DFT results

When CaGe(PO4)2 [C2/m] is calculated with DFT (r2SCAN) (remark: without LO-TO splitting), the highest-frequency Γ mode without LO–TO splitting is 1222 1/cm.
We ran r²SCAN+rVV10 on Ba2Ge2Se5 [Pnma, #62] (calculated at 300 K) and found that its size of cubic forces relative to harmonic forces in per cent for classical thermal motion is 20, its Γ_4ph as a percentage of Γ_total for heat-carrying phonons is 6 and its Wigner coherence term as a percentage of total κL is 13.
We ran r²SCAN and r²SCAN+rVV10 on P-Cu2WS4 (remark: signs depend on the cell's orientation) and found that its r41^el is -1.25 pm/V and its r63^el is -0.83 pm/V.
We ran r²SCAN+rVV10 on Sc2GeTe4 [C2/m, #12] (calculated at 300 K) and found that its 50% thermal conductivity accumulation frequency is 38 1/cm and its 90% thermal conductivity accumulation frequency is 113 1/cm.
We ran HSE06+SOC on conduction electrons in SrGaSbO5 [C2/c, #15] and found that its peak τ-scaled power factor σS²/τ at 300 K is 2.4 ×10¹⁰ W/(m K² s), its peak τ-scaled power factor σS²/τ at 600 K is 6.7 ×10¹⁰ W/(m K² s) and its peak τ-scaled power factor σS²/τ at 900 K is 12 ×10¹⁰ W/(m K² s).
We ran r²SCAN+U on Ba4Mn2O7 [Cmce] and found that its constant-volume specific heat (Cv, 298 K) is 0.359 J g⁻¹ K⁻¹.
When Y3CuGeS7 [P63, #173] is calculated with DFT (r2SCAN), the constant-volume specific heat (Cv, 298 K) is 0.432 J g⁻¹ K⁻¹.
When Ca3PtO6 [R-3, #148] (calculated at 300 K) is calculated with DFT (r2SCAN), the frequency at which the normalised accumulated lattice thermal conductivity for 100 nm crystallites reaches 50% is 68 1/cm and the frequency at which the normalised accumulated lattice thermal conductivity for 100 nm crystallites reaches 90% is 182 1/cm.